crystal  system  functional  zero-point energy correction to the activation energy from the adsorbed state [eV]  ΔE_ZPE of the TS with respect to the separated reactants [eV]  ZPE correction to the adsorption energy of the unreacted adsorbed state [eV]  ZPE contribution to the overall reaction energy, with reactants and products both at infinite separation [eV]
α-cristobalite SiO2(101) with 4.9 single Si-OH groups per nm²  reaction O-WCl4* + AlHMe2 → O-WHCl3* + AlMe2Cl (ligand swap with a co-reactant; following O-H* + WCl5 → O-WCl4* + HCl; the grafted W is bonded to one O and one OH of the surface), 1.63 nm² supercell  r2SCAN+rVV10  0.00  0.08  0.08  0.02